Relaxed structures from a DFT study of N on As's site at the Ga core of the Lomer edge dislocation in GaAs (F-43m)

They can include metastable forms and reference structures, such as a clean host or a free molecule. Learned potentials proposed many of the starting structures, and made any amorphous part.

The defect in the dipole's cell (As279Ga280N, charge +2), relaxed in r2SCAN:
560
Lattice="19.9079 -20.1493 -2.0116 19.9108 20.1493 1.9971 0 0 16.0337" pbc="T T T"
Ga 19.956 -18.004 -0.005
As 22.068 -16.58 -0.016
As 18.078 -16.511 -0.008
Ga 20.445 -12.255 -0.008
Ga 24.442 -12.294 -0.008
Ga 16.543 -12.137 -0.006
Ga 12.633 -11.979 -0.005
As 26.518 -10.894 -0.011
As 18.534 -10.757 -0.007
As 22.461 -10.824 -0.008
As 10.615 -10.675 -0.004
As 14.633 -10.669 -0.006
Ga 8.604 -6.704 -0.003
Ga 12.603 -6.677 -0.005
Ga 16.509 -6.568 -0.006
Ga 20.379 -6.487 -0.008
Ga 24.383 -6.478 -0.009
Ga 28.466 -6.385 -0.01
Ga 32.57 -6.385 -0.011
As 10.589 -5.383 -0.004
As 6.715 -5.23 -0.003
As 14.503 -5.221 -0.005
As 18.363 -5.042 -0.007
As 22.323 -5.034 -0.008
As 26.357 -4.98 -0.01
As 34.678 -4.982 -0.012
As 30.518 -4.859 -0.011
Ga 12.494 -1.44 -0.004
Ga 4.885 -1.249 -0.002
Ga 8.624 -0.974 -0.003
Ga 1.451 -0.782 -0.001
Ga 15.773 -0.832 -0.006
Ga 19.722 -0.75 -0.007
Ga 23.74 -0.703 -0.009
Ga 37.292 -0.709 -0.014
Ga 27.824 -0.623 -0.01
Ga 33.219 -0.624 -0.012
Ga 8.323 1.808 1.69
Ga 10.538 -3.98 1.917
As 6.328 3.378 1.93
As 19.545 -19.403 1.997
Ga 22.27 -15.151 1.988
Ga 18.294 -15.094 1.996
As 24.381 -13.784 1.971
As 20.338 -13.682 1.992
As 16.477 -13.514 1.998
Ga 18.535 -9.365 1.997
Ga 22.462 -9.379 1.996
Ga 26.504 -9.403 1.993
Ga 10.613 -9.336 1.999
Ga 14.622 -9.326 2
As 8.6 -8.022 2.008
As 12.613 -8.005 2.002
As 16.578 -7.933 1.999
As 20.477 -7.909 1.998
As 24.468 -7.939 1.994
As 28.51 -7.882 1.994
Ga 6.83 -3.87 1.988
Ga 14.421 -3.884 2.013
Ga 18.179 -3.638 2.001
Ga 22.14 -3.605 1.997
Ga 26.223 -3.526 1.995
Ga 34.807 -3.528 1.993
Ga 30.516 -3.367 1.994
As 8.735 -2.383 1.983
As 16.121 -2.214 2.01
As 20.057 -2.151 2
As 24.063 -2.121 1.996
As 36.966 -2.123 1.993
As 28.222 -2.026 1.995
As 32.814 -2.025 1.993
Ga 13.042 1.97 2.044
Ga 4.095 2.094 2.022
Ga 17.19 2.109 2.007
Ga 21.201 2.145 1.998
Ga 25.135 2.204 1.996
Ga 35.924 2.206 1.991
Ga 28.796 2.682 1.994
Ga 32.263 2.682 1.993
As 10.665 3.132 1.986
As 15.008 3.483 2.002
As 19.108 3.589 1.998
As 23.075 3.638 1.997
As 26.773 3.933 1.994
As 34.285 3.935 1.992
As 30.529 4.279 1.993
Ga 8.61 7.713 1.995
Ga 12.641 7.732 2.006
Ga 16.709 7.864 2
Ga 20.703 7.898 1.997
Ga 24.596 8.004 1.995
Ga 28.511 8.167 1.994
As 10.618 9.242 2.001
As 14.634 9.268 2.001
As 18.686 9.33 1.998
As 22.611 9.395 1.996
As 26.504 9.469 1.995
Ga 20.73 13.636 1.997
Ga 24.619 13.572 1.995
Ga 16.741 13.668 1.999
As 18.798 15.106 1.998
As 22.741 15.069 1.996
As 12.42 -2.541 2.087
As 5.01 -2.33 2.115
As 7.754 0.579 3.871
Ga 19.944 -18.001 4.002
As 22.041 -16.568 3.998
As 18.069 -16.508 4.002
Ga 20.446 -12.257 3.998
Ga 24.451 -12.317 3.984
Ga 16.544 -12.137 4.003
Ga 12.631 -11.977 4.004
As 26.515 -10.899 3.995
As 18.536 -10.757 4.001
As 22.469 -10.838 3.992
As 10.615 -10.67 4.006
As 14.634 -10.67 4.004
Ga 8.632 -6.668 4.002
Ga 12.562 -6.63 3.982
Ga 16.507 -6.57 4.004
Ga 20.38 -6.489 4.004
Ga 24.383 -6.48 4
Ga 28.466 -6.386 3.999
Ga 32.571 -6.385 3.998
As 10.575 -5.288 3.964
As 6.731 -5.21 4.005
As 14.503 -5.227 4.017
As 18.363 -5.045 4.006
As 22.324 -5.035 4.002
As 26.357 -4.981 3.999
As 34.68 -4.981 3.998
As 30.519 -4.86 3.998
Ga 9.38 -1.178 4.049
Ga 1.518 -0.75 4.012
Ga 5.559 -0.779 4.017
Ga 15.697 -0.812 4.013
Ga 19.706 -0.744 4.004
Ga 23.736 -0.702 4
Ga 37.309 -0.702 3.995
Ga 27.823 -0.623 3.999
Ga 33.224 -0.622 3.997
As 13.502 0.551 4.009
As 3.663 0.695 4.009
As 17.568 0.701 4.004
As 21.595 0.746 4.001
As 25.627 0.816 4.001
As 35.424 0.82 3.995
As 29.284 1.344 3.998
As 31.77 1.347 3.997
Ga 10.635 4.644 4.003
Ga 6.449 4.848 3.963
Ga 14.839 4.923 4.008
Ga 18.891 5.011 4.003
Ga 22.855 5.052 4.001
Ga 26.683 5.304 3.999
Ga 34.375 5.307 3.997
Ga 30.529 5.577 3.997
As 8.595 6.2 3.995
As 12.661 6.219 4.004
As 16.802 6.414 4.005
As 20.819 6.478 4.002
As 24.669 6.631 4
As 28.519 6.837 3.999
As 32.538 6.839 3.997
Ga 10.614 10.743 4.006
Ga 14.634 10.753 4.007
Ga 18.672 10.768 4.005
Ga 22.603 10.783 4.001
Ga 26.509 10.807 4.001
As 16.668 12.213 4.006
As 20.654 12.231 4.007
As 24.56 12.213 4.001
As 12.624 12.269 4.005
Ga 22.864 16.422 4.038
Ga 18.966 16.532 4.005
As 21.049 17.98 4.013
Ga 11.815 -1.163 4.059
As 19.547 -19.403 6.006
Ga 18.287 -15.091 6.007
Ga 22.257 -15.147 6.005
As 24.352 -13.754 6.003
As 20.329 -13.676 6.005
As 16.472 -13.509 6.01
Ga 18.535 -9.365 6.006
Ga 22.47 -9.394 6.004
Ga 26.503 -9.409 6.003
Ga 10.616 -9.324 6.007
Ga 14.611 -9.31 5.999
As 8.61 -8.004 6.008
As 12.605 -7.98 5.992
As 16.579 -7.932 6.009
As 20.483 -7.917 6.006
As 24.468 -7.943 6.003
As 28.509 -7.886 6.002
Ga 10.605 -4.005 6.009
Ga 6.838 -3.849 6.013
Ga 14.395 -3.847 6.011
Ga 18.174 -3.628 6.007
Ga 22.14 -3.603 6.005
Ga 26.224 -3.525 6.003
Ga 34.819 -3.524 6.001
Ga 30.52 -3.366 6.002
As 8.781 -2.491 6.017
As 12.439 -2.502 6.011
As 5.118 -2.202 6.005
As 16.122 -2.209 6.01
As 20.058 -2.15 6.006
As 24.064 -2.121 6.004
As 36.982 -2.119 5.999
As 28.224 -2.026 6.003
As 32.821 -2.025 6.001
Ga 8.187 1.924 5.962
Ga 13.053 1.931 6.016
Ga 4.051 2.1 6.016
Ga 17.187 2.105 6.009
Ga 21.198 2.146 6.006
Ga 25.134 2.204 6.005
Ga 35.92 2.207 5.999
Ga 28.795 2.681 6.002
Ga 32.26 2.683 6.002
As 10.623 3.11 6.001
As 6.241 3.46 6.002
As 14.999 3.474 6.008
As 19.105 3.587 6.006
As 23.073 3.638 6.006
As 26.773 3.933 6.003
As 34.282 3.936 6.001
As 30.527 4.28 6.002
Ga 8.603 7.708 6.005
Ga 12.633 7.719 6.011
Ga 16.707 7.864 6.01
Ga 20.703 7.898 6.007
Ga 24.597 8.005 6.005
Ga 28.513 8.17 6.003
As 10.615 9.235 6.008
As 14.628 9.262 6.01
As 18.685 9.33 6.011
As 22.612 9.395 6.006
As 26.504 9.47 6.007
Ga 20.734 13.638 6.021
Ga 24.641 13.586 5.998
Ga 16.745 13.671 6.01
As 18.804 15.109 6.012
As 22.746 15.063 6.046
Ga 19.945 -18.002 8.009
As 22.041 -16.568 8.011
As 18.07 -16.509 8.01
Ga 20.444 -12.257 8.012
Ga 24.45 -12.317 8.022
Ga 16.534 -12.124 8.011
Ga 12.631 -11.972 8.012
As 26.515 -10.899 8.011
As 18.534 -10.757 8.012
As 22.468 -10.838 8.016
As 10.617 -10.663 8.013
As 14.624 -10.65 8.012
Ga 8.632 -6.665 8.014
Ga 12.591 -6.659 8.012
Ga 16.5 -6.558 8.01
Ga 20.379 -6.487 8.006
Ga 24.384 -6.479 8.007
Ga 28.467 -6.386 8.005
Ga 32.575 -6.383 8.004
As 10.608 -5.343 8.013
As 6.726 -5.214 8.014
As 14.502 -5.214 8.011
As 18.364 -5.042 8.008
As 22.324 -5.035 8.008
As 26.358 -4.981 8.006
As 34.687 -4.98 8.004
As 30.521 -4.86 8.005
Ga 9.403 -1.204 8.013
Ga 11.836 -1.217 8.013
Ga 5.559 -0.81 8.015
Ga 15.69 -0.811 8.011
Ga 1.532 -0.738 8.016
Ga 19.703 -0.743 8.009
Ga 23.735 -0.702 8.008
Ga 37.315 -0.7 8.003
Ga 27.823 -0.623 8.007
Ga 33.227 -0.622 8.005
As 13.49 0.539 8.011
As 7.752 0.55 8.014
As 3.675 0.693 8.016
As 17.565 0.7 8.01
As 21.593 0.745 8.009
As 25.627 0.816 8.009
As 35.425 0.819 8.003
As 29.284 1.343 8.006
As 31.77 1.346 8.005
Ga 10.617 4.633 8.013
Ga 6.411 4.904 8.014
Ga 14.832 4.915 8.011
Ga 18.888 5.01 8.01
Ga 22.855 5.053 8.01
Ga 26.684 5.306 8.008
Ga 34.372 5.309 8.005
Ga 30.528 5.579 8.006
As 8.585 6.205 8.014
As 12.651 6.21 8.012
As 16.796 6.409 8.011
As 20.819 6.477 8.011
As 24.669 6.631 8.01
As 28.519 6.84 8.008
As 32.536 6.842 8.006
Ga 10.612 10.739 8.013
Ga 14.634 10.751 8.013
Ga 18.675 10.77 8.017
Ga 22.614 10.79 8.007
Ga 26.519 10.821 8.006
As 16.67 12.212 8.014
As 20.659 12.232 8.023
As 24.57 12.223 8.007
As 12.624 12.267 8.013
Ga 18.996 16.547 8.011
Ga 22.97 16.53 8.012
As 21.081 17.999 8.013
As 19.545 -19.404 10.014
Ga 22.27 -15.15 10.021
Ga 18.292 -15.091 10.013
As 24.381 -13.784 10.036
As 20.337 -13.681 10.017
As 16.475 -13.51 10.013
Ga 18.532 -9.362 10.014
Ga 22.461 -9.378 10.011
Ga 26.504 -9.403 10.012
Ga 10.616 -9.324 10.018
Ga 14.61 -9.309 10.024
As 8.609 -8.004 10.02
As 12.604 -7.979 10.033
As 16.576 -7.931 10.013
As 20.476 -7.908 10.012
As 24.467 -7.939 10.011
As 28.51 -7.882 10.01
Ga 10.605 -4.005 10.017
Ga 6.838 -3.849 10.014
Ga 14.395 -3.848 10.012
Ga 18.174 -3.629 10.011
Ga 22.14 -3.603 10.011
Ga 26.225 -3.525 10.01
Ga 34.819 -3.525 10.008
Ga 30.52 -3.366 10.009
As 8.781 -2.49 10.009
As 12.439 -2.502 10.014
As 5.118 -2.202 10.026
As 16.122 -2.209 10.011
As 20.058 -2.15 10.013
As 24.064 -2.121 10.012
As 36.982 -2.12 10.007
As 28.224 -2.026 10.01
As 32.821 -2.025 10.008
Ga 13.052 1.93 10.006
Ga 4.051 2.101 10.017
Ga 17.186 2.105 10.011
Ga 21.198 2.145 10.012
Ga 25.134 2.204 10.012
Ga 35.92 2.207 10.007
Ga 28.795 2.681 10.01
Ga 32.26 2.683 10.009
As 10.623 3.109 10.025
As 6.241 3.46 10.027
As 14.999 3.473 10.015
As 19.104 3.586 10.014
As 23.073 3.636 10.013
As 26.773 3.933 10.011
As 34.282 3.936 10.009
As 30.527 4.279 10.01
Ga 8.603 7.707 10.022
Ga 12.633 7.718 10.015
Ga 16.706 7.86 10.013
Ga 20.707 7.901 10.013
Ga 24.603 8.01 10.012
Ga 28.516 8.175 10.011
As 10.615 9.235 10.019
As 14.628 9.261 10.015
As 18.684 9.324 10.014
As 22.617 9.399 10.012
As 26.51 9.479 10.011
Ga 24.642 13.59 10.012
Ga 16.754 13.675 10.015
Ga 20.765 13.673 10.014
As 18.815 15.118 10.014
As 22.784 15.115 10.013
Ga 8.187 1.923 10.067
Ga 19.955 -18.004 12.014
As 22.068 -16.58 12.024
As 18.077 -16.51 12.017
Ga 20.444 -12.253 12.018
Ga 24.442 -12.294 12.015
Ga 16.543 -12.136 12.018
Ga 12.631 -11.977 12.02
As 26.518 -10.894 12.016
As 18.534 -10.755 12.019
As 22.461 -10.824 12.015
As 10.615 -10.669 12.02
As 14.633 -10.669 12.018
Ga 8.632 -6.668 12.025
Ga 12.561 -6.63 12.042
Ga 16.506 -6.569 12.018
Ga 20.378 -6.485 12.016
Ga 24.383 -6.477 12.015
Ga 28.467 -6.384 12.014
Ga 32.572 -6.384 12.012
As 6.732 -5.21 12.023
As 14.503 -5.226 12.007
As 18.361 -5.043 12.014
As 22.323 -5.034 12.016
As 26.357 -4.98 12.014
As 34.681 -4.981 12.011
As 30.52 -4.859 12.013
Ga 9.38 -1.177 11.977
Ga 11.815 -1.163 11.966
Ga 1.518 -0.751 12.021
Ga 5.559 -0.778 12.013
Ga 15.697 -0.813 12.008
Ga 19.706 -0.745 12.016
Ga 23.736 -0.702 12.016
Ga 37.309 -0.703 12.011
Ga 27.823 -0.623 12.014
Ga 33.224 -0.623 12.013
As 13.502 0.55 12.013
As 3.663 0.695 12.023
As 17.568 0.701 12.016
As 21.594 0.745 12.017
As 25.627 0.816 12.016
As 35.424 0.82 12.011
As 29.284 1.343 12.015
As 31.77 1.346 12.013
Ga 10.634 4.644 12.023
Ga 14.839 4.921 12.015
Ga 18.892 5.011 12.016
Ga 22.857 5.053 12.016
Ga 26.685 5.306 12.014
Ga 34.374 5.309 12.012
Ga 30.53 5.579 12.013
As 8.595 6.199 12.032
As 12.661 6.218 12.021
As 16.802 6.412 12.018
As 20.821 6.478 12.017
As 24.671 6.632 12.014
As 28.52 6.84 12.014
As 32.537 6.842 12.012
Ga 10.615 10.744 12.02
Ga 14.636 10.754 12.016
Ga 18.675 10.769 12.012
Ga 22.614 10.79 12.018
Ga 26.519 10.821 12.017
As 16.672 12.214 12.016
As 20.659 12.231 12.004
As 24.57 12.223 12.017
As 12.626 12.269 12.019
Ga 18.996 16.547 12.018
Ga 22.97 16.53 12.014
As 21.081 17.999 12.014
As 10.575 -5.288 12.061
Ga 6.448 4.848 12.065
As 7.754 0.579 12.158
As 12.42 -2.541 13.939
As 5.01 -2.33 13.915
As 19.519 -19.398 14.022
Ga 18.292 -15.093 14.022
Ga 22.268 -15.143 14.021
As 20.334 -13.679 14.021
As 24.354 -13.743 14.02
As 16.476 -13.514 14.023
Ga 18.535 -9.364 14.023
Ga 22.463 -9.378 14.02
Ga 26.504 -9.401 14.019
Ga 10.613 -9.336 14.027
Ga 14.622 -9.326 14.022
As 8.6 -8.022 14.019
As 12.613 -8.004 14.022
As 16.578 -7.933 14.023
As 20.477 -7.908 14.021
As 24.468 -7.937 14.02
As 28.511 -7.881 14.019
Ga 6.831 -3.869 14.04
Ga 14.421 -3.884 14.012
Ga 18.178 -3.637 14.019
Ga 22.14 -3.604 14.02
Ga 26.224 -3.526 14.019
Ga 34.807 -3.528 14.017
Ga 30.517 -3.366 14.018
As 8.735 -2.382 14.043
As 16.121 -2.214 14.012
As 20.056 -2.151 14.02
As 24.063 -2.121 14.02
As 36.966 -2.123 14.013
As 28.223 -2.026 14.019
As 32.814 -2.025 14.017
Ga 13.042 1.968 13.979
Ga 4.095 2.095 14.009
Ga 17.19 2.108 14.013
Ga 21.201 2.145 14.02
Ga 25.135 2.204 14.02
Ga 35.924 2.206 14.014
Ga 28.796 2.682 14.018
Ga 32.263 2.683 14.017
As 10.666 3.132 14.04
As 15.007 3.482 14.021
As 19.108 3.588 14.021
As 23.075 3.638 14.021
As 26.774 3.933 14.018
As 34.285 3.936 14.016
As 30.529 4.279 14.017
Ga 8.61 7.713 14.032
Ga 12.641 7.732 14.018
Ga 16.71 7.864 14.021
Ga 20.704 7.898 14.021
Ga 24.598 8.005 14.018
Ga 28.513 8.17 14.019
As 10.619 9.242 14.025
As 14.635 9.268 14.021
As 18.687 9.33 14.02
As 22.613 9.395 14.019
As 26.505 9.47 14.016
Ga 20.733 13.637 14.006
Ga 24.642 13.587 14.025
Ga 16.745 13.67 14.021
As 18.804 15.109 14.016
As 22.746 15.063 13.98
Ga 10.537 -3.98 14.109
As 6.328 3.377 14.098
Ga 8.324 1.809 14.338
As 13.56 0.646 16.029
As 3.614 0.721 16.033
As 17.597 0.718 16.027
As 21.602 0.747 16.026
N 8.362 0.85 16.031
As 25.63 0.817 16.025
As 35.416 0.821 16.019
As 29.284 1.344 16.023
As 31.769 1.347 16.022
Ga 10.677 4.669 16.03
Ga 6.404 4.909 16.031
Ga 14.842 4.924 16.028
Ga 18.893 5.01 16.026
Ga 22.856 5.052 16.025
Ga 26.683 5.304 16.023
Ga 34.375 5.307 16.021
Ga 30.529 5.577 16.022
As 8.598 6.202 16.03
As 12.679 6.242 16.029
As 16.805 6.415 16.027
As 20.821 6.478 16.026
As 24.669 6.631 16.023
As 28.519 6.837 16.022
As 32.537 6.839 16.021
Ga 10.616 10.745 16.03
Ga 14.635 10.754 16.028
Ga 18.672 10.768 16.025
Ga 22.604 10.783 16.024
Ga 26.509 10.807 16.022
As 16.669 12.213 16.027
As 20.654 12.231 16.02
As 24.561 12.213 16.022
As 12.625 12.27 16.029
Ga 22.864 16.422 15.988
Ga 18.966 16.531 16.024
As 21.049 17.979 16.014
